Calculated properties

With r²SCAN, we obtain for Hf$_{2}$TiC$_{3}$ (space group #164) an E$_{form}$ of -1.01 eV per atom.

With HSE06, we obtain for Cu$_{3}$VO$_{4}$ (space group #121) an E$_{form}$ of -1.28 eV per atom.

Calculations on skippenite (Bi$_{2}$TeSe$_{2}$) (space group #166) with r²SCAN yield an E$_{form}$ of -0.34 eV per atom. When it is measured, the formation enthalpy is -128 kJ/mol.

Calculations on UMo$_{26}$ (space group #229) with r²SCAN yield an E$_{form}$ of 0.04 eV per atom.

Calculations on BaIr$_{2}$In$_{9}$ (space group #191) with r²SCAN yield an E$_{form}$ of -0.40 eV per atom.

With r2SCAN+rVV10, we obtain for Ag$_{12}$Cd$_{12}$Ga$_{11}$CmTe$_{36}$ (space group #8) an E$_{form}$ of -0.38 eV per atom.

With PBEsol, we obtain for NbMoAs$_{2}$S$_{4}$ (space group #14) an E$_{form}$ of -0.75 eV per atom.

Calculations on CsY3Te4 (space group R3m) with r2SCAN+rVV10 yield an E$_{form}$ of -1.61 eV per atom.